According to r2SCAN+rVV10, SiH₃Cl precursor or reactant on a fluorinated α-Al₂O₃(0001) surface with 15.3 bridging fluorine atoms per nm² (molecular adsorption, coverage 0.73 nm⁻²) has a shortest nonbonded distance from adsorbate Cl to surface Al of 3.81 Å, a largest change in Si-Cl bond length on adsorption of 0.005 Å and a largest change in Si-H bond length on adsorption of 0.001 Å.